First-principles data

## initially bare 4H-SiC(11-20), after adsorbing 0.9 HCl per nm², 1.07 nm² cell
r²SCAN+rVV10 results
mean Bader charge before the modification (surface C bonded to 1 H of the added atoms): -2.78 e
mean Bader charge after the modification (surface C bonded to 1 H of the added atoms): -2.20 e
mean length of the intact back bonds to Si before the modification (surface C bonded to 1 H of the added atoms): 1.799 Å
mean length of the intact back bonds to Si after the modification (surface C bonded to 1 H of the added atoms): 1.868 Å